First-principles data

r2SCAN+rVV10 predicts that P4/mmm K2PtCl4(001) on Pbca HfO2(001) has a separation work of 0.226 J/m^2, a minimum interfacial distance of 2.70 angstrom and an interface dipole of -0.495 eV.
r2SCAN+rVV10 predicts that a fcc Pt (110)/orthorhombic ZrPtGe (100) stack, fit 4 has a separation work of 6.13 J/m^2, a minimum interfacial distance of 2.53 angstrom and a work function difference (Pt minus ZrPtGe) of 1.95 eV.